vdW-DF3-opt1 run on MoWN2 [P-6m2] finished: near-Fermi-level density of states (DOS, window half-width ≈ 0.2 eV) = 0.682 states/eV per atom, Fermi velocity averaged over the Fermi surface = 4.686 10⁵ m/s